Calculated properties

| Formula | System | Method | Remark | Result |
|---|---|---|---|---|
| OH-terminated α-cristobalite SiO2(101) with 4.9 single Si-OH groups per nm² | band of the O-H stretch of OH bonded to Hf and Si (one mode per cell) at the reacting site before the step Hf-O-H* + Hf(NMe2)4 → Hf-O-Hf(NMe2)3* + HNMe2 (earlier: HfCl4 binds at O-H and loses Cl as HCl, then H2O replaces the grafted group's Cl with OH, releasing HCl (three times)), 1.6 nm² supercell | rev-vdW-DF2 | - | bond length averaged over the stretching bonds 0.979 Å |
| otherwise H-covered Si(001)-2×1 | band of the antisymmetric Si-C stretch of C bonded to four Si (mixed with the Si-Cl stretch of Cl bonded to Si; the lower in wavenumber of 2 such; one mode per cell) at the reacting site after the step SiH2Cl2(g) → SiH2Cl* + Cl* (at the two atoms of one dimer (bare Si and bare C)), 2.4 nm² cell | r2SCAN+rVV10 | the product may have lower forms | bond length averaged over the stretching bonds 1.989 Å; Cartesian interatomic force constant along the bond 5.8 eV/Å²; contrib. of named motion to band 57 % |
| a-InGaZnO4 with 6.9 surface OH sites per nm² | band of the Ga-O stretch of OH bonded to Ga (one mode per cell) at the reacting site before the step O-SiH2(NHtBu)* + H2O → O-SiH2(OH)* + tBuNH2 (earlier: SiH2(NHtBu)2 binds at O-H and loses NHtBu as tBuNH2), 1.2 nm² supercell | DFT-PBEsol | one small patch, and a learned potential made the glass | bond length averaged over the stretching bonds 1.828 Å |